DFT results

We ran DFT-PBEsol on tetragonal AgK5O2S (space group P4/mmm) and found that its minimum optical phonon frequency ω_min at the Γ point (imaginary modes negative) is 52.08 cm⁻¹.
When bixbyite Al2O3 is calculated with LC-ωPBE+SOC, the minimum optical phonon frequency ω_min at the Γ point (imaginary modes negative) is 251.3 cm⁻¹.
We ran DFT-PBEsol on ZrTa3C4 (space group I4/mmm) and found that its minimum optical phonon frequency ω_min at the Γ point (imaginary modes negative) is 120.0 cm⁻¹, its basal-plane ρe-ph at 300 K is 16.22 μΩ cm, its c-axis electron-phonon resistivity at 300 K is 18.62 μΩ cm, its electron-phonon coupling parameter is 0.660 and its electron mean free path λ (300 K) is 5.267 nm.
We ran PET-OMat-S (machine-learned potential) on hexagonal AsBaCu (space group P-6m2) (on the lattice of BaPdAs) and found that its minimum optical phonon frequency ω_min at the Γ point (imaginary modes negative) is 84.06 cm⁻¹.
When tetragonal GeMgS4Zn (space group I-4) (-2.4% uniaxial strain along [110]) is calculated with DFT-PBEsol, the minimum optical phonon frequency ω_min at the Γ point (imaginary modes negative) is 98.80 cm⁻¹, the mean electronic dielectric constant ε∞ is 5.867 and the isotropically averaged refractive index n(λ → ∞) is 2.422.
We ran PET-OMat-S (machine-learned potential) on Ga4In (space group C2/m) and found that its minimum optical phonon frequency ω_min at the Γ point (imaginary modes negative) is 45.33 cm⁻¹.
We ran PET-MAD-S 1.6 (machine-learned potential) on tetragonal AgLaMgY (space group P4mm) (remark: doubtful: it relaxed to a cell whose proportions differ from the given one's by over 8%) and found that its minimum optical phonon frequency ω_min at the Γ point (imaginary modes negative) is 70.66 cm⁻¹.
We ran rVV10 on rhombohedral CrF6 (space group R-3) (at 2 GPa) and found that its minimum optical phonon frequency ω_min at the Γ point (imaginary modes negative) is 115.5 cm⁻¹.
When trigonal K2PSbSn2 (space group P3m1) (on the lattice of Rb2Sn2PSb) is calculated with DFT (LDA), the minimum optical phonon frequency ω_min at the Γ point (imaginary modes negative) is 32.15 cm⁻¹.
When LiSc2NbO6 (space group R3) (+3% biaxial strain in the (0001) plane) is calculated with DFT (r2SCAN), the minimum optical phonon frequency ω_min at the Γ point (imaginary modes negative) is 153.5 cm⁻¹.
When CuAl2-type Ta2Ni (space group I4/mcm) (+2% biaxial strain in the (100) plane, other dimensions held) is calculated with DFT-PBEsol, the minimum optical phonon frequency ω_min at the Γ point (imaginary modes negative) is 71.95 cm⁻¹.
When BaInAl2Ge (space group Imm2) is calculated with SevenNet-l3i5 (machine-learned potential), the minimum optical phonon frequency ω_min at the Γ point (imaginary modes negative) is 27.20 cm⁻¹.
We ran DFT-PBEsol on chalcopyrite-type P2SiZn (-3% uniaxial strain along [110], other dimensions held) and found that its minimum optical phonon frequency ω_min at the Γ point (imaginary modes negative) is 96.24 cm⁻¹.
We ran DFT (r2SCAN) on tetragonal AsGa3Sb2 (space group I-4m2) and found that its minimum optical phonon frequency ω_min at the Γ point (imaginary modes negative) is 57.10 cm⁻¹, its directionally averaged lattice thermal conductivity κL at 300 K is 22.98 W/mK, its lattice thermal conductivity perpendicular to the c axis at 300 K is 24.66 W/mK, its c-axis phonon thermal conductivity κph at T = 300 K is 19.60 W/mK and its orientation-averaged phonon thermal conductivity at 300 K for isotopically pure material is 23.45 W/mK.
We ran PET-OMAD-S (machine-learned potential) on tetragonal SiTa2 (space group I4/mcm) (+1.5% biaxial strain in the (001) plane) and found that its minimum optical phonon frequency ω_min at the Γ point (imaginary modes negative) is 95.92 cm⁻¹.
We ran MACE-MPA-0 (machine-learned potential) on monoclinic CGe3Si6 (space group Cm) (-3% uniaxial strain along [001]) and found that its minimum optical phonon frequency ω_min at the Γ point (imaginary modes negative) is 94.99 cm⁻¹.
When orthorhombic Mg5S3SeTe (space group Imm2) (at 2 GPa) is calculated with DFT-PBEsol, the minimum optical phonon frequency ω_min at the Γ point (imaginary modes negative) is 40.73 cm⁻¹, the mean electronic dielectric constant ε∞ is 4.673 and the isotropically averaged refractive index n(λ → ∞) is 2.162.
We ran DFT-PBEsol on rhombohedral ordered In0.2Al0.8N (space group R-3m) (at 4 GPa) and found that its minimum optical phonon frequency ω_min at the Γ point (imaginary modes negative) is 122.2 cm⁻¹, its directionally averaged lattice thermal conductivity κL at 300 K is 22.07 W/mK, its lattice thermal conductivity perpendicular to the c axis at 300 K is 26.30 W/mK, its c-axis phonon thermal conductivity κph at T = 300 K is 13.61 W/mK and its orientation-averaged phonon thermal conductivity at 300 K for isotopically pure material is 22.10 W/mK.
We ran PET-OMAD-S (machine-learned potential) on AlC2Ta3 MAX phase (+0.5% uniaxial strain along [1-100]) and found that its minimum optical phonon frequency ω_min at the Γ point (imaginary modes negative) is 48.17 cm⁻¹.
When rhombohedral Al2In2N7Sc3 (space group R-3m) (-2% biaxial strain in the (0001) plane) is calculated with hybrid DFT (HSE06), the minimum optical phonon frequency ω_min at the Γ point (imaginary modes negative) is 79.63 cm⁻¹.
When orthorhombic ordered RhSn1.5Si0.5 (space group Fmm2) is calculated with PET-OMat-S (machine-learned potential), the minimum optical phonon frequency ω_min at the Γ point (imaginary modes negative) is -25.86 cm⁻¹.
We ran hybrid DFT (HSE06) on orthorhombic Al4O10SnTi (space group Amm2) and found that its minimum optical phonon frequency ω_min at the Γ point (imaginary modes negative) is 135.4 cm⁻¹.
We ran DFT (r2SCAN) on hexagonal RbSbZn (space group P6_3/mmc) and found that its minimum optical phonon frequency ω_min at the Γ point (imaginary modes negative) is 37.39 cm⁻¹, its directionally averaged lattice thermal conductivity κL at 300 K is 2.899 W/mK, its lattice thermal conductivity perpendicular to the c axis at 300 K is 3.720 W/mK, its c-axis phonon thermal conductivity κph at T = 300 K is 1.257 W/mK and its orientation-averaged phonon thermal conductivity at 300 K for isotopically pure material is 2.963 W/mK.
When orthorhombic Ag6In3Nb2Ta (space group Cmmm) is calculated with PET-OMAD-S (machine-learned potential) (remark: doubtful: the cell isn't fully relaxed), the minimum optical phonon frequency ω_min at the Γ point (imaginary modes negative) is 58.53 cm⁻¹.
When trigonal HgSe (space group P3_221) (-0.75% uniaxial strain along [1-100]) is calculated with SevenNet-l3i5 (machine-learned potential), the minimum optical phonon frequency ω_min at the Γ point (imaginary modes negative) is 18.67 cm⁻¹.
When L12 GeNi3 (-4.5% biaxial strain in the (111) plane) is calculated with CHGNet 0.3.0 (machine-learned potential), the minimum optical phonon frequency ω_min at the Γ point (imaginary modes negative) is 26.71 cm⁻¹.
We ran hybrid DFT (HSE06) on tetragonal PdRuTi4 (space group P4/mmm) (-3% biaxial strain in the (001) plane, other dimensions held) and found that its minimum optical phonon frequency ω_min at the Γ point (imaginary modes negative) is 115.3 cm⁻¹.
We ran DFT (r2SCAN) on rutile-type O2Zr (at 4 GPa) and found that its minimum optical phonon frequency ω_min at the Γ point (imaginary modes negative) is 98.15 cm⁻¹, its directionally averaged lattice thermal conductivity κL at 300 K is 20.43 W/mK, its lattice thermal conductivity perpendicular to the c axis at 300 K is 18.31 W/mK, its c-axis phonon thermal conductivity κph at T = 300 K is 24.65 W/mK and its orientation-averaged phonon thermal conductivity at 300 K for isotopically pure material is 20.73 W/mK. Measurements on O2Zr (phase not stated) at ambient pressure find a thermal conductivity of 2.1 W/(m K) (ceramic, 298 K) and a thermal conductivity of 2 W/(m K) (273 to 1473 K).
We ran PET-OMat-S (machine-learned potential) on tetragonal FeNiPt (space group I4mm) (+1.6% biaxial strain in the (110) plane) and found that its minimum optical phonon frequency ω_min at the Γ point (imaginary modes negative) is 112.1 cm⁻¹.
When BaO3 (space group Aea2) (at 5 GPa) is calculated with PBE0+SOC, the minimum optical phonon frequency ω_min at the Γ point (imaginary modes negative) is 24.83 cm⁻¹.
We ran HISS on tetragonal Ba2Cu (space group I4/mmm) (on the lattice of Ba2Ag) and found that its minimum optical phonon frequency ω_min at the Γ point (imaginary modes negative) is 42.84 cm⁻¹.
When cubic GaIrRhZn (space group F-43m) is calculated with hybrid DFT (HSE06), the minimum optical phonon frequency ω_min at the Γ point (imaginary modes negative) is 173.5 cm⁻¹.